DFT results

Compound & System & Method & Remark & Result \\
\hline
α-cristobalite SiO2(101) with 4.9 single silanols per nm² & reaction O-SiH2(SiH3)* + NH3 → O-SiH2(NH2)* + SiH4 (co-reactant's ligand exchange; following O-H* + Si3H8 → O-SiH2(SiH3)* + SiH4; the grafted Si is bonded to one O of the surface), 1.63 nm² cell & rev-vdW-DF2//r2SCAN+rVV10 & r2SCAN+rVV10 missed its lab check on barriers; a higher saddle may lie on the way & activation barrier (from the adsorbed state) 1.63 eV; transition-state energy (relative to the separated reactants) 0.87 eV; reverse barrier (from the adsorbed products) 1.62 eV \\
Si(111), with one OH on each top Si atom & reaction O-H* + SiMe3(NMe2) → O-SiMe3* + HNMe2 (first ligand exchange), 1.15 nm² surface cell & rev-vdW-DF2//r2SCAN+rVV10 & r2SCAN+rVV10 missed its lab check on barriers & activation barrier (largest rise from a minimum to a saddle) 0.50 eV; transition-state energy (relative to the separated reactants) -0.21 eV; reverse barrier (largest rise from a minimum to a saddle) 0.95 eV \\
Ge(111), with one H on each top Ge atom & etch step Br2(g) → Br (on a further Ge and a further Ge) + Br (on a further H), with the surface's Ge-Ge and Ge-H parted, which frees HBr (the first reaction of Br2 near the Ge-Ge back bond of (*Ge)GeBr3; once the site has reacted with 2 HBr), 1.25 nm² cell & r2SCAN+rVV10 & this method missed its lab check on barriers; a lower path may exist; another bond may react more easily; the saddle may be that of another motion & activation barrier (from the adsorbed state) 0.97 eV; transition-state energy (relative to the separated reactants) 0.53 eV; reverse barrier 0.43 eV; overall barrier (largest rise from any state to a later one) 0.97 eV \\
β-Si$_{3}$N$_{4}$(0001) terminated with 6.0 NH$_{2}$ and 6.0 NH groups per nm² & reaction N-Zr(NEtMe)3* + NH3 + NH3 → N-Zr(NH2)(NEtMe)2* + HNEtMe + NH3 (co-reactant's ligand exchange; following N-H* + Zr(NEtMe)4 → N-Zr(NEtMe)3* + HNEtMe; the grafted Zr is bonded to one NH and one NH2 of the surface), 1.50 nm² supercell & r2SCAN+rVV10 & this method missed its lab check on barriers; a higher saddle may lie on the way & activation barrier (from the adsorbed state) 1.31 eV; transition-state energy (relative to the separated reactants) 0.26 eV; reverse barrier (from the adsorbed products) 0.66 eV \\